We ran r2SCAN meta-GGA on Ba2Ag2WTe5 (space group P1) and found that its mean atomic volume is 32 A^3/atom.

We ran r2SCAN meta-GGA on Hf$_{5}$TiC$_{5}$ (space group C2/m) and found that its mean atomic volume is 13 A^3/atom.

When 211 MAX phase Ti$_{2}$AlC is calculated with r2SCAN meta-GGA, the mean atomic volume is 14 A^3/atom.

We ran r2SCAN meta-GGA on Al$_{2}$Ge (space group Cmcm) and found that its mean atomic volume is 19 A^3/atom.

When SnPo (space group Fm-3m) is calculated with r2SCAN+rVV10, the mean atomic volume is 34 A^3/atom.

We ran r2SCAN meta-GGA on VCuSi$_{2}$ (space group I4/mmm) and found that its mean atomic volume is 13 A^3/atom.

When Hf$_{12}$C$_{7}$N$_{4}$ (space group P3m1) is calculated with r2SCAN meta-GGA, the mean atomic volume is 13 A^3/atom.

When AlWN3 (space group R-3) is calculated with r2SCAN meta-GGA, the mean atomic volume is 10 A^3/atom.

When AuGaSiO$_{5}$ (space group P2/m) is calculated with r2SCAN meta-GGA, the mean atomic volume is 13 A^3/atom.

When BaCaMgTe$_{3}$ (space group Cmcm) is calculated with r2SCAN meta-GGA, the mean atomic volume is 35 A^3/atom.

We ran r2SCAN+rVV10 on YBiHfO$_{5}$ (space group P4mm) and found that its mean atomic volume is 17 A^3/atom.

We ran r2SCAN+U on Sc$_{2}$GaTiO$_{6}$ (space group Pbcm) and found that its mean atomic volume is 11 A^3/atom.

When RuIr$_{2}$O$_{7}$ (space group Cc) is calculated with r2SCAN+rVV10, the mean atomic volume is 10 A^3/atom.

When MgSnO (space group P4/mmm) (NSP calculation) is calculated with r2SCAN+rVV10, the mean atomic volume is 16 A^3/atom.

We ran r2SCAN meta-GGA on NbF (space group P3$_{1}$) and found that its mean atomic volume is 16 A^3/atom.

When WRh$_{3}$As$_{5}$ (space group C2/m) is calculated with r2SCAN+rVV10, the mean atomic volume is 17 A^3/atom.

We ran r2SCAN meta-GGA on Ba$_{2}$CuSe$_{3}$ (space group Amm2) and found that its mean atomic volume is 29 A^3/atom.

When SrRu2O6 (space group P-31m) is calculated with HSE06 hybrid DFT, the mean atomic volume is 14 A^3/atom.

When Ru2OBr2Cl4 (space group C2/m) is calculated with r2SCAN+rVV10, the mean atomic volume is 22 A^3/atom.

When MoCr2Mn2 (space group I4/mmm) (no spin) is calculated with r2SCAN+rVV10, the mean atomic volume is 12 A^3/atom.

We ran r2SCAN+rVV10 on Cu$_{2}$RuTe$_{3}$ (space group Cm) and found that its mean atomic volume is 21 A^3/atom.

When Ba2CrMnRu2H12 (space group Pc) is calculated with r2SCANh, the mean atomic volume is 11 A^3/atom.

When NiSn$_{2}$Te$_{3}$ (space group P6$_{3}$/mmc) is calculated with r2SCAN+rVV10, the mean atomic volume is 30 A^3/atom.

When Cs2AgBi (space group Cmcm) is calculated with r2SCAN+rVV10, the mean atomic volume is 43 A^3/atom.